Simulation summary

- Sr3BeN2O in P4/mmm, No. 123, (1 1 0) slab, 13.2 Å film: HSE theoretical minimum direct band gap 1.852 eV
- cadmium zinc sulfide (Cd3Zn2S5), (100)-cut slab, about 8 Å thick ({110} on the underlying cubic axes), with O for the outermost S: HSE theoretical minimum direct band gap 2.034 eV
- calcium magnesium sulfide (CaMg2S3) in Immm, No. 71, (0 1 0) slab, 10.8 Å film: HISS theoretical minimum direct band gap 4.682 eV
- CoAsTe in P2_13, No. 198, (0 0 1) slab, 5.9 Å film: HSE theoretical minimum direct band gap 1.190 eV